DFT results

an amorphous oxide with a metal composition of In:Ga:Zn = 3:2:1 (non-defective cell, melt-quench realization 3) was studied in LAK ΔSCF on r²SCAN geometries (remark: such values missed their lab check; a learned potential made the glass), where its change in mean BE(O 1s) − mean BE(In 3d) vs. crystalline In₂O₃ equals 0.10 eV, its average O 1s − Ga 2p core-level binding energy difference minus that of crystalline β-Ga₂O₃ equals -0.35 eV and its change in mean BE(O 1s) − mean BE(Zn 2p) vs. crystalline ZnO equals -0.28 eV.